First-principles data

Task: estimate the optB86b-vdW result for Cu2PbGe3As6 in P1.
Answer: density of states within about 0.4 eV of the Fermi energy 0.159 states/eV per atom

Task: estimate the r²SCAN result for Cd₂HgZnSe₃S in Pmm2 (ε_biax = +1.2% in the (001) plane).
Answer: total energy per atom referenced to zero strain 1.146 meV atom⁻¹ and direction-averaged in-plane stress σ_ip (positive for tension) 0.573 GPa

Task: estimate the GFN1-xTB (tight binding) result for InAl₂P₂As in I4̄m2 (remark: without LO-TO splitting).
Answer: highest Γ-point phonon frequency 389 cm-1

Q: What does GGA-PBEsol give for SrCrF₆ in P312 (in the SrMoF₆ lattice)?
A: The lowest optical phonon frequency at Γ (imaginary shown as negative) is 59.99 cm-1.

Task: estimate the rVV10 result for 1T-TiSe2 in P-3m1 (+1.5% shear strain between [1-100] and [0001]).
Answer: density of states within about 0.2 eV of the Fermi energy 0.337 states/eV per atom, average v_F 3.322 10⁵ m/s, total energy per atom referenced to zero strain 0.207 meV atom⁻¹ and shear stress 0.196 GPa

Task: estimate the r²SCAN result for Sr₂CrNbO₆ in C2/m (remark: not the ground state; doubtful).
Answer: hole conductivity effective mass (directional harmonic mean) 2.943 m0

Task: estimate the rMS-RPBEl result for GeSi3C6 in Cm (at 15 GPa).
Answer: density of states within about 0.2 eV of the Fermi energy 0.143 states/eV per atom

Task: estimate the SOGGA result for Mg₃AlGaO₆ in R3m.
Answer: average high-frequency dielectric constant 3.370, mean long-wavelength refractive index 1.836 and optical anisotropy Δn (n_e − n_o) -0.006